Computed values

When a single P atom adsorbed on monolayer 1T-SnS2 is calculated with transition-state theory on HSE06//r2SCAN+rVV10 with r2SCAN+rVV10's prefactor (remark: the same calculation in r2SCAN+rVV10 missed its lab check on barriers), the Γ_hop per path in the easiest direction at 25 °C is 8.7e+07 s⁻¹, the Γ_hop per path in the easiest direction at 100 °C is 9.1e+08 s⁻¹, the Γ_hop per path in the easiest direction at 250 °C is 1.3e+10 s⁻¹ and the Γ_hop per path in the easiest direction at 400 °C is 5.9e+10 s⁻¹.